Calculated properties

When Ir diffusion via vacancies in orthorhombic TiSi2 (titanium disilicide) [Fddd] (starting from Ir on Si's site and a vacancy of Si, whose lowest pair has Ir moved to Ti's site, axes a < b < c) is calculated with r²SCAN, the Bader charge of Ir (at the transition state) is -1.71 e, the magnetic moment of Ir (at the transition state) is 0 μB, the relaxation volume (at the transition state) is 4.2 Å³, the shortest Ir-Si distance (at the transition state) is 2.35 Å and the shortest Ir-Ti distance (at the transition state) is 2.55 Å.
We ran rev-vdW-DF2 on a single rhodium atom substituted into the niobium lattice 2.2 Å beneath the (110) face (remark: this method missed its lab check on pure metals) and found that its substitution energy (Rh taken from solid Rh, Nb returned to solid Nb) is -0.86 eV and its segregation energy (from the like site 4.6 Å deep, negative if this site is favored) is 0.49 eV.